With PBE, we obtain for Zr₄Co₇Ge₆ (zirconium cobalt germanide) (#229) ((111)-plane biaxial strain: +1.2%) a theoretical energy gap of 0.00 eV.
Calculations on NbTiO4 (Pmn21) (on the lattice of NbWO4) with r²SCAN+rVV10 yield a theoretical energy gap of 0.00 eV.